1. MgPb3TeSe3 (space group Pm): DFT-r2SCAN hole conductivity effective mass (directional harmonic mean) 0.117 m_e
2. SnAl2CdO6 (space group P-3m1), ε_biax = +1% in the (0001) plane: rev-vdW-DF2 volume per atom 12 Å3/atom
3. Cu7Nb (space group Fm-3m), ε_biax = -1.6% in the (001) plane: DFT-r2SCAN (remark: doubtful) electronic density of states near the Fermi level (within about 0.2 eV) 0.447 states/eV per atom, largest local magnetic moment (spin contribution) 1.036 μB
4. Ruddlesden-Popper Ba2ZrO4 (space group I4/mmm), +1% uniaxial strain along [001]: HSEsol computed direct band gap 4.776 eV, median energy of optical transitions 9.948 eV